Hf5Ir3 (P63/mcm)
functional: DFT (r2SCAN)
E_form: -0.85 eV atom⁻¹

HfNbB4 (Immm)
functional: RPA on RPBE's orbitals, for r2SCAN+rVV10's lowest face
RPA surface energy: 2.66 J/m2

Co14Al(001) surface (P42/mnm)
functional: DFT (r2SCAN)
workfunction: 4.44 eV

LaCuSe2 (P21/c)
functional: r2SCAN+rVV10
K_0: 67 GPa

Cs2GeTe4 (Pnma)
functional: r2SCAN+rVV10
minimum swap energy ΔE_swap over pairs of unlike atoms: 1.72 eV

Nb48Si15As(010) surface (P1)
functional: DFT (r2SCAN)
surface energy per unit area: 2.51 J/m2

β-GaO(OH) (Pmn21), (010) surface
functional: DFT (r2SCAN)
surface energy per unit area: 0.71 J/m2

WC-type niobium mononitride (P-6m2), N_i center
functional: DFT (r2SCAN)
binding energy of an extra nitrogen atom to the host lattice: -3.85 eV
relaxation volume Ω_rel of an interstitial nitrogen atom: 11.7 Å^3
net cell magnetic moment change ΔM for one added N atom: 0.00 μ_B

In8GeSi7O28(010) surface (Cm)
functional: DFT (r2SCAN)
surface energy per unit area: 1.40 J/m2

Mg2IrGa (P63/mmc)
functional: DFT (r2SCAN)
K_0: 104 GPa

Zr4AlSnC2 (P-6m2), (10-10) surface
functional: DFT (r2SCAN)
surface energy per unit area: 1.68 J/m2

LuAg8Mg16Ga7Te32 (I-42m)
functional: HSEsol
mean atomic volume: 31.7 Å³/atom

Zn16Ga7BO16N8 (Pm)
functional: B3LYP
theoretical bandgap energy: 2.97 eV

Hf2CoP (P21/m)
functional: DFT (r2SCAN)
mean atomic volume: 16.0 Å³/atom

Bi24PtSb7S48 (P1)
functional: r2SCAN+rVV10
E_form: -0.37 eV atom⁻¹

hexagonal rubidium hexafluoromanganate(IV)
functional: r2SCAN+U
remark: the magnetic order is undecided
net magnetization: 0.33 μB per atom